Ti2NAs [P63/mmc], neutral Ti vacancy, 32-atom cell, from the pure elements; r²SCAN+SOC (remark: doubtful: it includes the strain energy of another functional's geometry); ΔEf 3.5 eV
ZrRuI6 [#157], neutral Ru self-interstitial, 24-atom host supercell, chemical potentials taken from the elemental phases; DFT (r2SCAN) (remark: doubtful: it includes the strain energy of another functional's geometry); ΔEf 2.6 eV